DFT results

SiO2 (Cc) by rev-vdW-DF2 (remark: doubtful) => orientationally averaged effective hole mass (harmonic average) 2.532 m_e
HfGeO$_4$ (Cmmm, #65), (001) in-plane biaxial strain of -1% by LDA => orientationally averaged effective hole mass (harmonic average) 1.574 m_e, elastic strain energy 3.210 meV atom⁻¹, mean in-plane stress (negative in compression) -4.479 GPa
Ti2N2O (Cmc21), -2% uniaxial strain along [001] by PBE (remark: doubtful) => orientationally averaged effective hole mass (harmonic average) 1.953 m_e
ScGe$_2$SbTe$_5$ (P3m1, #156), +1.5% equibiaxial strain in (0001), other strain components zero by PBE => orientationally averaged effective hole mass (harmonic average) 0.170 m_e
NaLiNb2O6 (R3), +1.5% shear strain between [0001] and [1-100] by PBE => orientationally averaged effective hole mass (harmonic average) 3.053 m_e, elastic strain energy 0.250 meV atom⁻¹, shear stress σ$_s$ 0.453 GPa
Ge$_5$SnN$_8$ (Pm, #6), +1% equibiaxial strain in (100), other strain components zero by PBEsol (remark: doubtful) => orientationally averaged effective hole mass (harmonic average) 1.612 m_e
Ba$_2$ZrPbO$_6$ (P4/mmm, #123) by PBEsol (remark: doubtful) => orientationally averaged effective hole mass (harmonic average) 0.827 m_e
GeSSe (P3m1) by r2SCAN+rVV10 (remark: doubtful) => orientationally averaged effective hole mass (harmonic average) 0.539 m_e
SrCaSn$_2$O$_6$ (Fm$\bar{3}$m, #225) by LDA (remark: doubtful) => orientationally averaged effective hole mass (harmonic average) 0.997 m_e
cubic perovskite KCdF$_3$ by PBEsol (remark: doubtful) => orientationally averaged effective hole mass (harmonic average) 0.923 m_e
ZrSi3O8 (C2/m) by PBE => orientationally averaged effective hole mass (harmonic average) 1.640 m_e
NaBiTe$_2$ (R3m, #160) by PBE => orientationally averaged effective hole mass (harmonic average) 0.292 m_e
ScPO$_4$ (I$\bar{4}$, #82) by PBE (remark: doubtful) => orientationally averaged effective hole mass (harmonic average) 2.059 m_e
ZrPtS2Se2 (P2/m) by PBE+D3(BJ) => orientationally averaged effective hole mass (harmonic average) 0.480 m_e, isotropic shear modulus μ (Hill approximation) 22.36 GPa, VRH-averaged elastic modulus E 56.26 GPa, ν$_{VRH}$ 0.258
ScSi2NbO8 (I-4m2), +2.4% biaxial strain in the (001) plane by RPBE => orientationally averaged effective hole mass (harmonic average) 2.236 m_e
In$_4$P$_3$As (Cm, #8), (001) in-plane biaxial strain of +1% by r²SCAN => orientationally averaged effective hole mass (harmonic average) 0.152 m_e, elastic strain energy 1.785 meV atom⁻¹, mean in-plane stress (negative in compression) 1.086 GPa
CaCd$_2$P$_2$ (P$\bar{3}$m1, #164), (0001) in-plane biaxial strain of -1% by GLLB-SC => orientationally averaged effective hole mass (harmonic average) 0.242 m_e
PbTi$_2$SnO$_6$ (P4mm, #99) by r²SCAN => orientationally averaged effective hole mass (harmonic average) 0.516 m_e
Hf$_4$CoIr$_3$Sb$_4$ (P$\bar{4}$3m, #215), uniaxial strain ∥ [111]: -3% by PBEsol => orientationally averaged effective hole mass (harmonic average) 0.338 m_e, elastic strain energy 12.28 meV atom⁻¹, tension-positive uniaxial stress -6.586 GPa
gamma-P3N5 (Imm2), +2.4% biaxial strain in the (001) plane by PBEsol => orientationally averaged effective hole mass (harmonic average) 0.936 m_e, elastic strain energy 17.28 meV atom⁻¹, mean in-plane stress (negative in compression) 12.21 GPa
half-Heusler HfNiSn by PBE => orientationally averaged effective hole mass (harmonic average) 0.548 m_e
TiSi$_2$O$_6$ (C2, #5), +2% strain along the [010] axis, no transverse cell relaxation by LAK => orientationally averaged effective hole mass (harmonic average) 2.810 m_e, elastic strain energy 0.634 meV atom⁻¹, tension-positive uniaxial stress 1.288 GPa
CdZnTe2 (P3m1), +2% biaxial strain in the (0001) plane, other dimensions held by PBE => orientationally averaged effective hole mass (harmonic average) 0.156 m_e, elastic strain energy 6.099 meV atom⁻¹, mean in-plane stress (negative in compression) 1.568 GPa
Ba2ZrTiO6 (Amm2) by WC (remark: doubtful) => orientationally averaged effective hole mass (harmonic average) 1.214 m_e
Sc$_2$Cl$_3$Br$_3$ (R3, #146) by r2SCAN+D3(BJ) (remark: doubtful) => orientationally averaged effective hole mass (harmonic average) 1.173 m_e
W$_2$MoO$_9$ (Cmmm, #65) by PBE (remark: doubtful: the gap is so narrow that the bands may be inverted) => orientationally averaged effective hole mass (harmonic average) 1.915 m_e
ScAlIn$_2$O$_6$ (R3, #146) by PBE (remark: doubtful) => orientationally averaged effective hole mass (harmonic average) 2.432 m_e
Sc$_3$InAl$_2$N$_6$ (Cm, #8), +1.5% equibiaxial strain in (001), other strain components zero by r2SCAN+D3(BJ) (remark: doubtful) => orientationally averaged effective hole mass (harmonic average) 0.659 m_e
ScIn$_2$GaN$_4$ (P3m1, #156), +2.4% equibiaxial strain in (0001), other strain components zero by GLLB-SC => orientationally averaged effective hole mass (harmonic average) 0.796 m_e
ZrGe$_4$SiN$_8$ (C2/m, #12) by PBE => orientationally averaged effective hole mass (harmonic average) 0.391 m_e
CsBiNb2O7 (P4/mmm, #123) by r²SCAN => orientationally averaged effective hole mass (harmonic average) 1.071 m_e
defect chalcopyrite ZnGa$_2$Se$_4$ (I$\bar{4}$, #82), +2.25% shear, axes [110] and [001] by PBE => orientationally averaged effective hole mass (harmonic average) 0.296 m_e